Calculated properties

Calculations on tricarbonyl(trimethylenemethane)ruthenium adsorbed on a full inhibitor layer of butylphosphonic acid (bound by BuPO3H2 → PC4H10O3* + ½ H2; 5.6 per nm²) on bare TiN(100) (1.78 nm² cell, gas at 10 Pa) with transition-state theory on rev-vdW-DF2//r²SCAN+rVV10 (remark: not checked against measurements; its electronic state is in doubt; with estimated vibrations) yield a log10 of the equilibrium fractional coverage by the intact molecule, ignoring reactions (250 °C) of -11.5.

Calculations on the reaction 2 RuCp2(g) + 3 SiH3CH3(g) → Ru2Si3(s) + 23/2 C2H2(g) + 15/2 H2(g) with r²SCAN+rVV10//rev-vdW-DF2 (remark: this method missed its lab check, putting depositions too far uphill) yield an electronic reaction energy of 25.28 eV, a reaction free energy with each gas at 1 bar (200 °C) of 13.71 eV, a reaction free energy with each gas at 1 bar (300 °C) of 11.64 eV and a reaction free energy with each gas at 1 bar (400 °C) of 9.54 eV.

With HSE06-D3(BJ)//r²SCAN+rVV10, we obtain for the etch step *TiCl2 + HCl(g) → *TiCl2-Cl + H (on 1 O) (HCl splitting its H-Cl bond) on chlorinated rutile TiO2(110), with 2.6 terminal Cl and 2.6 bridging Cl per nm² (at a site where one Ti atom starts bonded to O at 1.83, O at 1.84, O at 1.96, O at 2.01, Cl at 2.47, Cl at 2.50 Å, 1.15 nm² cell) (remark: not checked against measurements; includes the strain of a crowded layer; other bonds change too; sensitive to the slab's thickness; the product isn't quite the equation's) a reaction energy (from the separated reactants to the product) of -0.34 eV.

Calculations on the product complex of the gas-phase ligand exchange Sc(N(CH3)2)3 + AlH3 → ScH(N(CH3)2)2 + AlH2(N(CH3)2) (spin-zero state) with PBE0-D3(BJ)//ωB97X-D3(BJ) (remark: not checked against measurements) yield an enthalpy at 298 K relative to the separated reactants of -237.2 kJ/mol.

Calculations on a substitutional carbon impurity at the oxygen site (C(O)) in c-In2O3 with r2SCAN meta-GGA (remark: this charge state isn't settled) yield a distance from the C atom to its nearest neighbour, O (charge +3) of 1.37 Å, a displacement of the C atom from the lattice site (charge +3) of 1.49 Å, a distance from the C atom to its nearest neighbour, In (charge -1) of 2.12 Å and a displacement of the C atom from the lattice site (charge -1) of 0.12 Å.

With r²SCAN + Landauer transport, we obtain for Sc segregated to the Σ11 (113)[1-10] symmetric tilt GB in face-centred cubic Rh (substitutional at Rh site, 2.78 solute atoms/nm²) (remark: this method missed its lab check on pure metals' clean boundaries; may not be converged) a specific resistance added to the clean boundary's of 0.172 fΩ m², a specific resistance of 0.366 fΩ m², a mean electron reflection probability of 46.4 % and a Landauer conductance per area of 1.267 ×10¹⁵ S/m².

Calculations on tetragonal-phase (P4mm) BaTiO3(001) with RuO2-terminated SrRuO3(001) top and bottom contacts shorted together (17 cation planes thick, ending in BaO, cubic perovskite SrRuO3 strained to fit the film, abrupt single-domain model, with Sr in place of all the outermost cations at its top interface, polarized away from the top interface) with RPBE on r²SCAN+rVV10 geometries (remark: the same calculation in HSE06 missed its lab check; sensitive to spin; a band edge may be pinned at the Fermi level) yield an electron barrier (interface that the polarization points away from) of 0.91 eV, an electron barrier (interface that the polarization points toward) of 0.18 eV, a hole barrier (interface that the polarization points away from) of 0.97 eV and a hole barrier (interface that the polarization points toward) of 1.71 eV.

Calculations on an isolated pair of neutral Mn and Ir atoms (lowest electronic state found, relative to the separate atoms) with scalar-relativistic ωB97M-V (remark: not checked against measurements; lacks spin-orbit coupling, which matters here) yield an interaction energy (1.6 Å apart) of 5.510 eV, an interaction energy (1.8 Å apart) of 0.936 eV and an interaction energy (2 Å apart) of -0.833 eV.

Calculations on an ordered substitutional alloy with Sc occupying 1/8 of the Al sites in AlN (P6_3mc) (wurtzite-type, uncharged Al7ScN8 cell in space group P3m1, [0001] tensile loading with all other stresses relaxed to zero) with r2SCAN meta-GGA yield a strain energy (at 15% tensile strain) of 204.9 meV/atom, a strain energy (at 15.6% tensile strain) of 220.1 meV/atom and a strain energy (at 16% tensile strain) of 227.4 meV/atom.

With CCSD(T)//ωB97X-D3(BJ), we obtain for the gas-phase addition MoOCl4 + BH3 → MoH(BH2O)Cl4 (remark: not checked against measurements; a species has a lower, rearranged form) a reaction enthalpy at 298 K of -20.0 kJ/mol.

With PBEsol (partly with r²SCAN force constants) + T-matrix and Boltzmann transport, we obtain for a substitutional hydrogen impurity at the phosphorus site (H(P)) in zinc-blende GaP (F-43m) (1×10²⁰ cm⁻³ defects in the +2 charge state, H displaced from the lattice site on relaxation, without phonon–carrier scattering) (remark: the same calculation in r2SCAN missed its lab check on dopants that give free carriers; rough, as an atom is too loosely held to be harmonic) a mean phonon-defect scattering rate from the mass change alone (0.5 THz) of 0.0020 ns⁻¹, a mean phonon-defect scattering rate from the mass change alone (1 THz) of 0.033 ns⁻¹, a mean phonon-defect scattering rate from the mass change alone (1.5 THz) of 0.19 ns⁻¹, a mean phonon-defect scattering rate from the mass change alone (2 THz) of 0.76 ns⁻¹ and a mean phonon-defect scattering rate from the mass change alone (3 THz) of 7.4 ns⁻¹.

With B2GP-PLYP-D3(BJ)//ωB97X-D3(BJ), we obtain for the gas-phase dissociative ionization e⁻ + AlH2(OMe) → AlH(OMe) + H⁺ + 2 e⁻ (remark: not checked against measurements) a thermochemical threshold energy at 0 K of 17.08 eV.

With B2GP-PLYP-D3(BJ)//ωB97X-D3(BJ), we obtain for the electron-induced loss of a singly charged chlorine cation from gas-phase NbFCl4 leaving neutral NbFCl3 and 2 free electrons (remark: not checked against measurements) a thermochemical threshold energy at 0 K of 16.05 eV.

With ωB97M-V//ωB97X-D3(BJ), we obtain for the gas-phase reaction Hf(CH3)2Cp2 + Si(OH)(OSiH3)3 → Hf(OSi(OSiH3)3)(CH3)2Cp + CpH (second reactant: a molecular model of a lone silanol; surface modeled: silica) a Eckart tunneling factor at the highest transition state (100 °C) of 3, a Eckart tunneling factor at the highest transition state (200 °C) of 1.9, a Eckart tunneling factor at the highest transition state (300 °C) of 1.6 and a Eckart tunneling factor at the highest transition state (400 °C) of 1.4.

Calculations on the etch step (*Si)SiF3 + HF(g) + NH3(g) → *SiH + NH3(g) + SiF4(g) (HF breaking the last Si-Si back bond, with NH3 as the proton's relay; once the site has reacted with 2 HF) on Si(100)-(2×1) surface with every surface dimer terminated by one H per atom (in-plane supercell area: 1.18 nm2) with HSE06-D3(BJ)//r²SCAN+rVV10 (remark: r2SCAN+rVV10 missed its lab check on barriers; a higher saddle may lie on the way) yield an activation barrier (from an intermediate) of 0.49 eV, a transition-state energy (relative to the separated reactants) of -0.33 eV, a reverse barrier (from the adsorbed products) of 1.45 eV and an overall barrier (largest rise from any state to a later one, desorption included) of 0.57 eV.

With transition-state theory on r²SCAN+rVV10, we obtain for the reaction PH3(g) → PH2* + H* (dissociative adsorption) at the two atoms of one dimer (bare Si and bare Si) on clean Si(001)-2×1, with one P atom in the nearest like top site that isn't bonded to the site (2.36 nm² cell) (remark: this method missed its lab check on barriers; the adsorbed state is at another site) a log10 of the rate constant of crossing the barrier in s⁻¹ (from the adsorbed state, 400 °C) of 7.3, a log10 of the rate constant of crossing the barrier in s⁻¹ (from the adsorbed state, 600 °C) of 8.5, a log10 of the rate constant of crossing the barrier in s⁻¹ (from the adsorbed state, 800 °C) of 9.3 and a log10 of the rate constant of crossing the barrier in s⁻¹ (from the adsorbed state, 1000 °C) of 9.8.

Calculations on a freestanding (111)-oriented monoclinic HfO2 (P21/c) thin film with a thickness of 5 cation layers (1×2 surface cell, no adsorbates) with r²SCAN+rVV10 (remark: this method missed its lab check) yield a change from the bulk in the spacing between cation layers 1 and 2 (counted from the surface, mean of both faces) of -0.3 % and a change from the bulk in the spacing between cation layers 2 and 3 (counted from the surface, mean of both faces) of 0.2 %.

With HSE06 on r²SCAN geometries, we obtain for an In atom (bonded to 5 O at 2.07 to 2.17 Å) in amorphous InGaZnO4 of low density (4.75 g/cm³) (defect-free, quenched sample 8) (remark: such values missed their lab check, which had only other elements; a learned potential made the glass) a quadrupole coupling C_Q of ¹¹⁵In of -117 MHz.

With PBE0-D3(BJ)//ωB97X-D3(BJ), we obtain for the gas-phase silylation Co(tmeda)Cl2 + Si2H6 → Co(tmeda)(SiH3)Cl + SiH3Cl (tmeda: tetramethylethylenediamine) (remark: not checked against measurements) an activation enthalpy at 298 K (from separated reactants, quartet path) of 114.9 kJ/mol.

Calculations on an O atom (of a hydroxyl; neighbours Ga at 1.90 Å (which has 4 O), Ga at 1.93 Å (5 O); H at 0.996 Å; 1.0 Å from the defect) at an O vacancy holding two H (charge +2; as one H on metal and a hydroxyl; the missing O was bonded to 2 Ga and 2 Zn; nearest metals Ga at 1.8 Å, Zn at 2.2 Å, Ga at 2.3 Å, Zn at 2.5 Å and Ga at 3.2 Å) in amorphous Ga-Zn-O with Ga:Zn = 5:1 with HSE06 ΔSCF on r²SCAN geometries (remark: a learned potential made the glass; without the cell's charged background, about 0.2 eV higher per unit of positive charge) yield a core-level O 1s binding-energy shift (relative to its element's mean in the defect-free film) of 0.99 eV.

With DFT (PBEsol), we obtain for the step along [001] on the (110) surface of W (Im-3m) (unreconstructed, one layer high, from the vicinal (750) surface with terraces 13.4 Å wide, for the W atom with 13 neighbours within 3.28 Å) an outward displacement from the bulk site (normal to the vicinal surface) of 0.01 Å, a mean change in its bond lengths from the bulk of -0.7 % and a centre of its occupied d states (relative to the Fermi level) of -3.08 eV.

With r²SCAN+rVV10, we obtain for tetragonal (P4mm) PbTiO3(001) sandwiched between short-circuited V(001) electrodes (16 cation planes thick, ending in TiO2 below and PbO above, bcc V strained to fit the film, abrupt single-domain model, polarized away from the top interface) (remark: not checked against measurements; the electrode is strained by up to 7.9%; carriers spilled into the film in r2SCAN+rVV10, so barriers and fields reflect a pinned band edge, not the interface) an out-of-plane zero-field polarization of the structure in the film's middle of 85.9 μC/cm².

Calculations on the gas-phase reaction Al(N(CH3)2)2(acac) → Al(CH3C(O)CHC(CH2)O)(N(CH3)2) + HN(CH3)2 (acac: acetylacetonate) with CCSD(T)//PBE0-D3(BJ) (remark: the same calculation in ωB97M-V missed its lab check on main-group barriers; the saddle lies below the separated products) yield an activation enthalpy at 298 K (one step) of 122.3 kJ/mol.

With r2SCAN meta-GGA, we obtain for a 180° (11-20) domain wall in the R3c phase of LiTaO3 (Y wall, both axes perpendicular to the polar direction strained by -1%) (remark: not checked against measurements) a wall energy of 87.9 mJ/m², a barrier for the whole wall to move one step of 29.7 mJ/m² and a change in polarization across the wall of 126.3 μC/cm².

With HSE06 hybrid DFT, we obtain for W_Ga with added H near the a-Al2O3/a-InGa3Zn2O8 interface (a-InGa3Zn2O8 side of interface 1, d = 0.6 Å) (remark: one site in one model; one charge is only metastable; the glass itself may hold the carrier; this method missed its lab check) a transition level above valence band of amorphous InGa3Zn2O8 (+2/+1) of 3.39 eV.

Calculations on the (7 7 -1) facet of cubic Ag (Fm-3m) (unreconstructed (110) vicinal) with DFT (PBEsol) (remark: not checked against measurements) yield a work function of 4.28 eV.

With DD-PBE0, we obtain for the O-site F dopant in amorphous InGaZnO (In/Ga/Zn = 1/3/2) (O site with d(O–Ga) = 1.85 Å, d(O–In) = 2.06, 2.12 Å and d(O–Zn) = 2.47 Å in the defect-free cell, ε_F at CBM, μ = ½E(F2) and ½E(O2)) (remark: a learned potential made the glass; not checked against measurements; one site in one model) a formation energy (charge +1) of 0.29 eV.

Calculations on tetragonal Os2BaP2 (I4/mmm) (cell and coordinates from the r²SCAN meta-GGA) with PBEsol + Boltzmann transport with a constant relaxation time (remark: the same calculation in r2SCAN missed its lab check on Hall coefficients for a constant mean free path; so anisotropic that a polycrystal's value can lie far from the mean) yield an ordinary weak-field Hall coefficient at 295 K (negative if electron-like) (field along a) of 3.14 ×10⁻¹⁰ m³/C, an ordinary weak-field Hall coefficient at 295 K (negative if electron-like) (field along c) of -5.53 ×10⁻¹⁰ m³/C and an ordinary weak-field Hall coefficient at 295 K (negative if electron-like) (averaged over directions) of 0.252 ×10⁻¹⁰ m³/C.

With PBE0-D3(BJ), we obtain for the gas-phase reaction ZnH(CF3) → Zn(CF3) + H a Zn-H distance to the leaving ligand in the reactant of 1.513 Å, a total Wiberg-Mayer bond order to the leaving ligand of 0.58, a relaxed force constant of the bond that breaks of 233 N/m, a Bader charge on the leaving ligand in the reactant of -0.32 e and an electronic dissociation energy to unrelaxed fragments of 330 kJ/mol.

With r²SCAN+rVV10, we obtain for the reaction O-H* + HfCl4 → O-HfCl3* + HCl (first ligand exchange) on 4H-SiC(0001), with one OH on each top Si atom (0.98 nm² simulation cell) (remark: on the hexagonally stacked one of this polytype's two terraces) a zero-point correction to the activation barrier (from the adsorbed state) of -0.09 eV, a zero-point correction to the transition-state energy (relative to the separated reactants) of -0.07 eV, a zero-point correction to the adsorption energy before reaction of 0.03 eV and a zero-point correction to the reaction energy (from the separated reactants to the separated products) of -0.12 eV.

Calculations on gaseous Al(iPr-amd)I2 (10 Pa in 100 Pa of N2, iPr-amd: N,N'-diisopropylacetamidinate) with unimolecular rate theory on CCSD(T)//PBE0-D3(BJ) (remark: the same calculation in ωB97M-V missed its lab check on main-group rates) yield a log10 of an upper bound on the total one-step unimolecular decomposition rate in s⁻¹ (100 °C) of -22.7, a log10 of an upper bound on the total one-step unimolecular decomposition rate in s⁻¹ (200 °C) of -14.0, a log10 of an upper bound on the total one-step unimolecular decomposition rate in s⁻¹ (300 °C) of -7.9, a log10 of an upper bound on the total one-step unimolecular decomposition rate in s⁻¹ (400 °C) of -3.6 and a temperature at which an upper bound on the total one-step unimolecular decomposition rate reaches 0.01 s⁻¹ of 445 °C.

Calculations on wz-Al0.67Sc0.33N:Ca,Ti with 2.08% Ca and 2.08% Ti as percentages of all cation sites (fully relaxed, single Al30Sc16TiCaN48 SQS) with HSE06 hybrid DFT (remark: the same calculation in r2SCAN+rVV10 missed its lab check) yield an optical permittivity perpendicular to c of 4.82 and an optical permittivity along c of 5.06.